Formula, Case, Functional, Remark, Result
amorphous In-Ga-Zn-O (In:Ga:Zn = 1:3:6), O atom (of those within 4 Å) whose 1s level changes most at an O vacancy holding one H (charge +1), HSE06 on r2SCAN geometries, such values missed their lab check; a learned potential made the glass; some sites include a lasting rearrangement of the glass, "mean magnitude of the ¹⁷O quadrupolar coupling constant C_Q over 24 sites 3.97 MHz; minimum magnitude of the ¹⁷O quadrupolar coupling constant C_Q over 24 sites 1.90 MHz; unsigned ¹⁷O QCC (C_Q), max. over 24 sites 6.11 MHz; standard deviation (1σ) of the magnitude of the ¹⁷O quadrupolar coupling constant C_Q over 24 sites 1.36 MHz; unsigned ¹⁷O QCC (C_Q), avg. of the 4 O(2 Ga, 1 Zn) sites 5.17 MHz; unsigned ¹⁷O QCC (C_Q), avg. of the 5 O(1 Ga, 2 Zn) sites 5.05 MHz"
amorphous In-Ga oxide (In:Ga = 3:1), hydroxyl's O at interstitial H (charge -1; with two electrons trapped on metals), r2SCAN meta-GGA, such values missed their lab check; a learned potential made the glass; most sites may ionize in a larger cell; some sites aren't minima in HSE06; some sites include a lasting rearrangement of the glass; most sites are probably less stable than at charge +1, "mean magnitude of the ¹⁷O quadrupolar coupling constant C_Q over 32 sites 5.37 MHz; minimum magnitude of the ¹⁷O quadrupolar coupling constant C_Q over 32 sites 1.35 MHz; unsigned ¹⁷O QCC (C_Q), max. over 32 sites 7.34 MHz; standard deviation (1σ) of the magnitude of the ¹⁷O quadrupolar coupling constant C_Q over 32 sites 1.29 MHz; mean abs(C_Q) of ¹⁷O over 13 sites coordinated by 2 In 5.95 MHz; unsigned ¹⁷O QCC (C_Q), avg. of the 5 O(2 In, 1 Ga) sites 5.79 MHz"
amorphous In-Ga-Zn-O (In:Ga:Zn = 10:1:1), hydroxyl's O at interstitial H (charge -1; with two electrons trapped on metals), r2SCAN meta-GGA, such values missed their lab check; a learned potential made the glass; most sites may ionize in a larger cell; some sites aren't minima in HSE06; most sites include a lasting rearrangement of the glass; most sites are probably less stable than at charge +1, "mean magnitude of the ¹⁷O quadrupolar coupling constant C_Q over 30 sites 5.58 MHz; minimum magnitude of the ¹⁷O quadrupolar coupling constant C_Q over 30 sites 3.96 MHz; unsigned ¹⁷O QCC (C_Q), max. over 30 sites 7.09 MHz; standard deviation (1σ) of the magnitude of the ¹⁷O quadrupolar coupling constant C_Q over 30 sites 0.83 MHz; mean abs(C_Q) of ¹⁷O over 7 sites coordinated by 2 In 5.70 MHz; unsigned ¹⁷O QCC (C_Q), avg. of the 3 O(2 In, 1 Ga) sites 5.58 MHz"
amorphous Ga-Zn-O with Ga:Zn = 1:2, O atom (of those within 4 Å) whose 1s level changes most at an O vacancy (charge 0), HSE06 on r2SCAN geometries, such values missed their lab check; a learned potential made the glass; some sites include a lasting rearrangement of the glass, "unsigned ¹⁷O QCC (C_Q), avg. of the 5 O(1 Ga, 3 Zn) sites 3.45 MHz; mean abs(C_Q) of ¹⁷O over 8 sites coordinated by 4 Zn 2.51 MHz"
amorphous In-Ga-Zn-O (In:Ga:Zn = 5:1:3), hydroxyl's O at interstitial H (charge +1), HSE06 on r2SCAN geometries, such values missed their lab check; a learned potential made the glass; some sites aren't minima in HSE06; some sites include a lasting rearrangement of the glass, "mean magnitude of the ¹⁷O quadrupolar coupling constant C_Q over 25 sites 4.93 MHz; minimum magnitude of the ¹⁷O quadrupolar coupling constant C_Q over 25 sites 3.62 MHz; unsigned ¹⁷O QCC (C_Q), max. over 25 sites 7.22 MHz; standard deviation (1σ) of the magnitude of the ¹⁷O quadrupolar coupling constant C_Q over 25 sites 1.04 MHz; unsigned ¹⁷O QCC (C_Q), avg. of the 8 O(2 In, 1 Zn) sites 5.22 MHz; mean abs(C_Q) of ¹⁷O over 7 sites coordinated by 3 In 4.66 MHz"
amorphous In-Zn-O with In:Zn = 1:3, O atom (of those within 4 Å) whose 1s level changes most at an O vacancy (charge +2), LAK on r2SCAN geometries, such values missed their lab check; a learned potential made the glass; some sites include a lasting rearrangement of the glass, "mean magnitude of the ¹⁷O quadrupolar coupling constant C_Q over 34 sites 2.57 MHz; minimum magnitude of the ¹⁷O quadrupolar coupling constant C_Q over 34 sites 1.19 MHz; unsigned ¹⁷O QCC (C_Q), max. over 34 sites 4.58 MHz; standard deviation (1σ) of the magnitude of the ¹⁷O quadrupolar coupling constant C_Q over 34 sites 0.76 MHz; unsigned ¹⁷O QCC (C_Q), avg. of the 8 O(2 In, 2 Zn) sites 2.50 MHz; unsigned ¹⁷O QCC (C_Q), avg. of the 14 O(1 In, 3 Zn) sites 2.26 MHz"
amorphous In-Ga-Zn-O (In:Ga:Zn = 2:1:2), O atom (of those within 4 Å) whose 1s level changes most at interstitial H (charge -1), r2SCAN meta-GGA, such values missed their lab check; a learned potential made the glass; some sites aren't minima in HSE06; some sites include a lasting rearrangement of the glass; most sites probably have a lower form, "mean magnitude of the ¹⁷O quadrupolar coupling constant C_Q over 28 sites 3.88 MHz; minimum magnitude of the ¹⁷O quadrupolar coupling constant C_Q over 28 sites 1.98 MHz; unsigned ¹⁷O QCC (C_Q), max. over 28 sites 5.91 MHz; standard deviation (1σ) of the magnitude of the ¹⁷O quadrupolar coupling constant C_Q over 28 sites 1.07 MHz; unsigned ¹⁷O QCC (C_Q), avg. of the 3 O(2 In, 2 Zn) sites 3.27 MHz; mean abs(C_Q) of ¹⁷O over 4 sites coordinated by 3 In 4.40 MHz"